Calculated properties

| Formula | System | Method | Remark | Enthalpy of reaction at 298 K [eV] |
|---|---|---|---|---|
| the reaction 5 TiI4(g) + 23 SiCl4(g) + 16 H2(g) → Ti5Si3(s) + 20 SiCl3I(g) + 32 HCl(g) | - | CCSD(T) with measured sublimation enthalpies and rev-vdW-DF2's formation energy of the solid | - | 26.31 |
| reaction Al(C2H5)3(g) + 1/2 [NiCl2]2(g) → Ni(s) + Al(C2H5)Cl2(g) + C2H4(g) + C2H6(g) | - | ωB97M-V with measured sublimation enthalpies | this method missed its lab check | -2.68 |
| reaction Ti(CH3)Cl3(g) + 2 SiH3N(CH3)2(g) → TiSi2(s) + 2 CH3NCH2(g) + 2 H2(g) + CH4(g) + 3 HCl(g) | - | ωB97M(2) with measured sublimation enthalpies and rev-vdW-DF2's formation energy of the solid | the same calculation in ωB97M-V missed its lab check | 3.16 |
| reaction Cu(hfac)2(g) + CH3CH(CH3)OH(g) → Cu(s) + 2 Hhfac(g) + CH3C(CH3)O(g) | Hhfac: hexafluoroacetylacetone (enol), hfac: hexafluoroacetylacetonate | ωB97M(2) with measured sublimation enthalpies | the same calculation in ωB97M-V missed its lab check | -0.15 |
| the reaction Ru(C6H6)(chd)(g) + Al(C2H5)3(g) → RuAl(s) + 2 C6H6(g) + 3 C2H4(g) + 5/2 H2(g) | chd: 1,3-cyclohexadiene | CCSD(T) with measured sublimation enthalpies and rev-vdW-DF2's formation energy of the solid | - | 0.20 |
| reaction Co(iPr-dad)2(g) + 2 SiH4(g) → CoSi2(s) + 2 iPr-dad(g) + 4 H2(g) | iPr-dad: 1,4-diisopropyl-1,4-diazabutadiene | ωB97M(2) with measured sublimation enthalpies and rev-vdW-DF2's formation energy of the solid | the same calculation in ωB97M-V missed its lab check | -1.13 |
| reaction Ru(cymene)(chd)(g) → Ru(s) + cymene(g) + C6H6(g) + H2(g) | chd: 1,3-cyclohexadiene, cymene: p-cymene | ωB97M(2) with measured sublimation enthalpies | the same calculation in ωB97M-V missed its lab check | -0.30 |
| reaction Co(Me-amd)2(g) + 21/10 (CH3)3CNH2(g) → Co(s) + 21/10 CH3C(CH2)NH2(g) + 14/5 CHCNH2(g) + 3/5 N2(g) + 9/2 CH4(g) | Me-amd: N,N'-dimethylacetamidinate | ωB97M-V with measured sublimation enthalpies | this method missed its lab check | 5.17 |
| reaction MoH2Cp2(g) + 1/3 NH3(g) → Mo(s) + 1/4 CH2CHCCH(g) + 3 CH3CCH(g) + 1/6 N2(g) | - | ωB97M(2) with measured sublimation enthalpies | the same calculation in ωB97M-V missed its lab check | 4.23 |
| reaction PtF6(g) + Al(CH3)3(g) → Pt(s) + AlF3(g) + 3 CH3F(g) | - | ωB97M(2) with measured sublimation enthalpies | the same calculation in ωB97M-V missed its lab check | -12.88 |
| reaction 2 WOF4(g) + 3/2 SiH4(g) → W(s) + WO2F2(g) + 3/2 SiF4(g) + 3 H2(g) | - | CCSD(T) with measured sublimation enthalpies | - | -5.69 |
| reaction MoH2Cp2(g) + 5 SiH2I2(g) → MoSi2(s) + 2 cyclo[CH(SiI3)CHCHCHCH](g) + SiI4(g) + 6 H2(g) | - | ωB97M(2) with measured sublimation enthalpies and rev-vdW-DF2's formation energy of the solid | the same calculation in ωB97M-V missed its lab check | -2.09 |